Simulation summary

| Compound | Symmetry | System | Method | Remark | Result | experimental value |
|---|---|---|---|---|---|---|
| AlB2-type titanium diboride | P6/mmm, no. 191 | tin incorporated on the titanium sublattice, on 1 of 8 sublattice sites | BLYP | - | N(E) within ~0.4 eV of EF 0.197 states/eV per atom | - |
| Fe3O4 | I41/amd | - | mBEEF | - | N(E) within ~0.4 eV of EF 0.500 states/eV per atom; spin polarization P close to the Fermi level -99.93 %; largest local magnetic moment (spin contribution) 4.048 Bohr magnetons | Fe3O4 (Fd-3m): ordered moment 4 μB (powder, for Fe, 298 K, A (tetrahedral) site, room temperature uncertain) |
| La3FeAl3Si2 | P31m | - | r2SCAN-L | - | N(E) within ~0.4 eV of EF 0.548 states/eV per atom | - |
| TiPt4Pd3Si8 | Pm | neutral Si vacancy (site 7 of 8), 32-atom cell | DFT (r2SCAN) | - | N(E) within ~0.4 eV of EF 0.362 states/eV per atom | - |
| SrCa8Mg4 | I4/mmm, no. 139 | - | DFT (PBEsol) | - | N(E) within ~0.4 eV of EF 1.037 states/eV per atom; G_Hill 9.52 GPa; VRH Young's modulus 24.86 GPa; C11 42.19 GPa; C12 8.41 GPa; C13 13.77 GPa | - |
| Hf3TaS2Se6 | P2/m, no. 10 | - | HSE06+D3(BJ) | - | N(E) within ~0.4 eV of EF 0.219 states/eV per atom | - |
| Sc3S4 | Cmmm, no. 65 | - | DFT (PBEsol) | - | N(E) within ~0.4 eV of EF 0.267 states/eV per atom; G_Hill 54.90 GPa; VRH Young's modulus 133.7 GPa; Voigt-Reuss-Hill Poisson ratio ν_VRH 0.218 | - |
| 6R-TaS2 | R3m | Pb substituting for Ta (site 2 of 2), 1 in 8 | HSE03 | - | N(E) within ~0.4 eV of EF 0.344 states/eV per atom | - |
| A15 Ti3Ir | - | magnesium incorporated on the iridium sublattice, 25% Mg doping | DFT (r2SCAN) | - | N(E) within ~0.4 eV of EF 1.309 states/eV per atom | - |
| W2Fe3P | P63/mmc | - | DFT (r2SCAN) | - | N(E) within ~0.4 eV of EF 0.804 states/eV per atom; spin polarization P close to the Fermi level -17.38 %; largest local magnetic moment (spin contribution) 2.142 Bohr magnetons | - |
| In5Ga3Te8 | I4/mmm, no. 139 | - | vdW-DF2 | - | N(E) within ~0.4 eV of EF 0.421 states/eV per atom | - |
| ScZrPd4Ga2 | P-6m2, no. 187 | neutral zirconium self-interstitial, 32-atom supercell | DFT (PBEsol) | - | N(E) within ~0.4 eV of EF 0.521 states/eV per atom | - |
| SrMg5 | P4/mmm, no. 123 | zirconium incorporated on the strontium sublattice, on 1 of 9 sublattice sites | TPSS | doubtful | N(E) within ~0.4 eV of EF 0.495 states/eV per atom | - |
| MgV2O4 | I41/amd | - | hybrid DFT (HSE06) | not the ground state; doubtful: the cell's symmetry or starting geometry may have kept it from a lower structure | N(E) within ~0.4 eV of EF 0.015 states/eV per atom | - |
| CaMg4Rh | Pmma, no. 51 | cadmium incorporated on the magnesium sublattice (6-fold site), on 1 of 16 sublattice sites | r2SCAN-L | - | N(E) within ~0.4 eV of EF 0.530 states/eV per atom | - |
| Ti6Ga2P | P-62m, no. 189 | - | DFT (r2SCAN) | - | N(E) within ~0.4 eV of EF 0.859 states/eV per atom | - |